First-principles data

When the Al(N(CH3)2)Cl fragment adsorbed on the aluminum-terminated (100) surface of RuAl is calculated with rev-vdW-DF2, the smallest bond length between Al of the adsorbate and Ru of the surface is 2.41 angstrom, the shortest Al(adsorbate)–Al(surface) bond length is 2.66 angstrom, the smallest bond length between N of the adsorbate and Al of the surface is 2.06 angstrom, the Al–N bond length in the adsorbate is 1.94 angstrom, the C–N bond length in the adsorbate is 1.48 angstrom and the Al–Cl bond length in the adsorbate is 2.16 angstrom. We ran rev-vdW-DF2 on (CH3)2AlCl adsorbed on unterminated Ru(0001) (molecularly adsorbed at 0.99 per nm²) (remark: at best metastable, as a reacted form is lower in r2SCAN+rVV10) and found that its shortest Al_ads–Ru_surf bond distance is 2.53 angstrom.